Calculated properties

compound  space group  case  functional  remark  substitution energy [eV]
NbSiC₂  P3m1  substitutional N impurity at the C site (NC) (next to 3 Si), site fraction 1/16  PBE  -  -1.2
CoNiAl2  P4/mmm  Ru substituting for Co, 1 in 8  PBE  doubtful: it includes the strain energy of another functional's geometry  -0.3
SnGeSiN4  Cc  Nb substituting for Sn, 1 in 4  PET-OMat-S+D3(BJ) (machine-learned potential)  -  -1.8
Na₄CaCS  P6̄m2  substitutional Cl impurity at the S site (ClS), site fraction 1/4  PET-MAD-S 1.6 (machine-learned potential)  -  -0.4
2H-SiC  P63mc  B substituting for Si, under -0.75% of biaxial strain in the (0001) plane, 1 in 18  MACE-MPA-0+D3(BJ) (machine-learned potential)  -  1.7
CrMn₂Te₃  P1̄  substitutional Bi impurity at the Cr site (BiCr), site fraction 1/4  SevenNet-l3i5 (machine-learned potential)  doubtful: it relaxed to a cell whose proportions differ from the given one's by over 8%  0.9
NbMo₂CrN₄  P6̄m2  substitutional Fe impurity at the Cr site (FeCr), site fraction 1/4  PBEsol  doubtful: the run may have ended in a false, metastable or unconverged electronic or spin state  2.2
InGaSe₂  Pm  substitutional Zn impurity at the Ga site (ZnGa) (site 3 of 4), site fraction 1/8  PBE+D3(BJ)  -  0.6
TiSiC₂  P3m1  substitutional Nb impurity at the Ti site (NbTi) (site 2 of 3), site fraction 1/9  PBEsol  -  0.6
NbWTe4  P-6m2  Al substituting for Nb, 1 in 4  rev-vdW-DF2  -  2.0
AuLaO2  P63/mmc  Pb substituting for La, 1 in 8  PBEsol  -  6.9
TiHf₂C₂N  I4mm  substitutional Mo impurity at the Hf site (MoHf) (next to 2 C and 4 N), site fraction 1/10  PBEsol  -  2.7
Sn₂Ge₅Si₅  Pm  substitutional Sb impurity at the Si site (SbSi) (site 3 of 5), site fraction 1/10  PET-OMat-S (machine-learned potential)  -  0.5
HfZr3S8  Pm  Y substituting for Zr (site 1 of 3), 1 in 6  PBEsol  -  0.3
lanthanum chromite (LaCrO₃)  R3̄c  substitutional Ga impurity at the Cr site (GaCr), site fraction 1/8  PBEsol  -  0.5
niobium gallium carbide MAX phase  -  substitutional B impurity at the C site (BC), site fraction 1/8  PET-MAD-S 1.6 (machine-learned potential)  -  0.3
SnSi4C5  P3m1  In substituting for Sn, 1 in 4  r2SCAN+rVV10  doubtful: it includes the strain energy of another functional's geometry  0.6
Cr₃Ga  Pm3̄n  substitutional vanadium impurity at the Cr site, site fraction 1/24  r²SCAN  -  -0.7
TaSiC₂  P6₃mc  substitutional P impurity at the C site (PC) (next to 3 Si and 1 Ta), site fraction 1/16  MACE-MPA-0 (machine-learned potential)  -  -0.2
ZrNbC₂  P4/mmm  substitutional Hf impurity at the Zr site (HfZr), site fraction 1/8  PET-OMat-S (machine-learned potential)  -  -0.2
Sc2InAl2N5  R-3m  Zn substituting for Al, 1 in 8  MACE-MPA-0 (machine-learned potential)  -  2.9
wollastonite-1A (calcium metasilicate)  -  substitutional B impurity at the Si site (BSi) (site 2 of 3), site fraction 1/6  LDA  doubtful: it includes the strain energy of another functional's geometry  3.5
Mg₄CdO₅  I4/m  substitutional Cu impurity at the Cd site (CuCd), site fraction 1/4  PET-OMat-S (machine-learned potential)  -  0.8
2H-aluminum phosphide  -  substitutional Ge impurity at the P site (GeP), site fraction 1/18  PBE  doubtful  2.5
Cu₂Al₃  P3̄m1  substitutional Pt impurity at the Cu site (PtCu), site fraction 1/12  WC  doubtful: it includes the strain energy of another functional's geometry  -2.2
B2 ScAg  Pm-3m  Mg substituting for Ag, 1 in 16  r²SCAN  -  0.5
KLiTe  P4/nmm  substitutional Cd impurity at the Li site (CdLi), biaxial ε_∥ = +1.5% on (001), doping level 1/8  WC  doubtful: it includes the strain energy of another functional's geometry  2.2
InGa2N3  Cm  Al substituting for In (site 1 of 2), 1 in 4  PBEsol  -  -2.9
Hf2CSn MAX phase  P63/mmc  Ga substituting for Sn, 1 in 8  r²SCAN  -  -0.2
Hf₃ZrC₄  R3̄m  substitutional Ta impurity at the Hf site (TaHf) (site 2 of 2), site fraction 1/12  PBE  -  0.3
WMoSe₂Te₂  P3m1  substitutional Nb impurity at the W site (NbW), site fraction 1/4  r2SCAN+D3(BJ)  -  -1.3
Ga₂NbSbO₈  Cm  substitutional Sn impurity at the Ga site (SnGa) (site 2 of 2), site fraction 1/8  r²SCAN  -  2.1